{"formula": "ligand exchange between [SiO2(OH)2]²⁻ and C2H4O3 in water (yielding [SiO(C2H2O3)(OH)2]²⁻ + H2O)", "case": "ligand, in any protonation state: glycolate", "xc": "ωB97M-V/C-PCM//B3LYP-D4 with no outer waters", "remark": "not checked against measurements, and ωB97M-V/SMD's mean absolute error on binding constants is 8.1 log units", "logarithmic equilibrium constant log K at 25 °C": 18.8}
{"formula": "the aqueous equilibrium [Ti(OH)4(H2O)2] + C8H6O4 ⇌ [Ti(C8H5O4)(OH)3(H2O)2] + H2O", "case": "ligand, in any protonation state: phthalate", "xc": "PBE0-D3(BJ)/SMD//B3LYP-D4 with 12 explicit outer waters", "remark": "not checked against measurements, and ωB97M-V/SMD's mean absolute error on binding constants is 1.8 log units", "logarithmic equilibrium constant log K at 25 °C": 8.1}
{"formula": "ligand exchange [TaO(OH)3(H2O)2] + C3H7NO3 → [Ta(C3H6NO3)(OH)4] + 2 H2O in water", "case": "ligand, in any protonation state: L-serinate", "xc": "PBE0-D3(BJ)/SMD//B3LYP-D4 with no outer waters", "remark": "not checked against measurements, and ωB97M-V/SMD's mean absolute error on binding constants is 8.1 log units", "logarithmic equilibrium constant log K at 25 °C": 8.1}
{"formula": "the aqueous equilibrium [VOF(OH)(H2O)3]⁺ + HF ⇌ [VOF2(H2O)3]⁺ + H2O", "xc": "r²SCAN-D4/SMD//B3LYP-D4 with 12 explicit outer waters", "remark": "not checked against measurements, and ωB97M-V/SMD's mean absolute error on binding constants is 1.8 log units", "logarithmic equilibrium constant log K at 25 °C": 1.3}
{"formula": "ligand exchange [TaO(OH)3(H2O)2] + C2H5NO2 → [TaO(C2H4NO2)(OH)2(H2O)] + 2 H2O in water", "case": "ligand, in any protonation state: glycinate", "xc": "DLPNO-CCSD(T)/CBS//B3LYP-D4 plus ωB97M-V/SMD solvation with no outer waters", "remark": "not checked against measurements, and ωB97M-V/SMD's mean absolute error on binding constants is 8.1 log units", "logarithmic equilibrium constant log K at 25 °C": 7.1}
{"formula": "the aqueous equilibrium [Hf(OH)2(H2O)6]²⁺ + C2H5NO2 ⇌ [Hf(C2H5NO2)(OH)2(H2O)3]²⁺ + 3 H2O", "case": "ligand, in any protonation state: glycinate", "xc": "PBE0-D3(BJ)/SMD//B3LYP-D4 with 12 explicit outer waters", "remark": "not checked against measurements, and ωB97M-V/SMD's mean absolute error on binding constants is 1.8 log units", "logarithmic equilibrium constant log K at 25 °C": 7.4}
{"formula": "the aqueous equilibrium [TaO(OH)4(H2O)]⁻ + C6H6O2 ⇌ [TaO(C6H4O2)(OH)2(H2O)]⁻ + 2 H2O", "case": "ligand, in any protonation state: catecholate", "xc": "ωB97M-V/SMD//B3LYP-D4 with 12 explicit outer waters", "remark": "not checked against measurements, and ωB97M-V/SMD's mean absolute error on binding constants is 1.8 log units", "logarithmic equilibrium constant log K at 25 °C": 7.8, "standard Gibbs free energy of reaction at 25 °C [kJ mol⁻¹]": -44.5}
{"formula": "ligand-exchange equilibrium [Zr(OH)4(H2O)2] + CH4N2O ⇌ [Zr(CH4N2O)(OH)4(H2O)] + H2O in water", "case": "ligand, in any protonation state: urea", "xc": "DLPNO-CCSD(T)/CBS//B3LYP-D4 plus ωB97M-V/SMD solvation with no outer waters", "remark": "not checked against measurements, and ωB97M-V/SMD's mean absolute error on binding constants is 8.1 log units", "logarithmic equilibrium constant log K at 25 °C": 1.0}